Simulation summary

Mo3Se2Te6W [#44] by r2SCAN+rVV10 (remark: doubtful) → hole effective mass (harmonic mean over directions) 0.720 m_0
BiF3 [Pm-3m] by PBEsol → hole effective mass (harmonic mean over directions) 0.265 m_0, modulus of rigidity (Hill average) 23.80 GPa, Young's modulus (Voigt–Reuss–Hill average) 64.08 GPa, C11 181.7 GPa, C12 13.34 GPa
ordered GaP0.25As0.75 [#38], +3% biaxial strain in the (001) plane by PBEsol+SOC (remark: doubtful: the gap is so narrow that the bands may be inverted) → hole effective mass (harmonic mean over directions) 0.048 m_0
Al2GeO6Sn [#146] by BLYP → hole effective mass (harmonic mean over directions) 1.913 m_0
GaIn5Se6, 2D sheet, +1.5% biaxial strain in its plane by GLLB-SC → hole effective mass (harmonic mean over directions) 5.975 m_0
As8GeSi3Zn4 [#81] by PBE → hole effective mass (harmonic mean over directions) 0.097 m_0
Cl6Cs2InNa [#123], at 8 GPa by r2SCAN (remark: doubtful) → hole effective mass (harmonic mean over directions) 1.744 m_0
CdZnNb2S7 [C2], -0.75% biaxial strain in the (001) plane by PBEsol → hole effective mass (harmonic mean over directions) 0.474 m_0, total energy per atom referenced to zero strain 0.549 meV per atom, average in-plane normal stress (+ tensile, − compressive) -0.349 GPa
K2Se5Sn2 [#15] by LDA → hole effective mass (harmonic mean over directions) 0.800 m_0
As2O7Zn2 [#12], -1% uniaxial strain along [010] by r2SCAN → hole effective mass (harmonic mean over directions) 1.562 m_0, total energy per atom referenced to zero strain 0.422 meV per atom, σ_uniaxial (tensile > 0) -1.051 GPa
Ga2AlSb3 [P3m1] by r2SCAN+D3(BJ) → hole effective mass (harmonic mean over directions) 0.110 m_0
MgMoO6Pb2 [#87], -3% biaxial strain in the (001) plane, other dimensions held by PBE → hole effective mass (harmonic mean over directions) 0.448 m_0, total energy per atom referenced to zero strain 23.54 meV per atom, average in-plane normal stress (+ tensile, − compressive) -10.07 GPa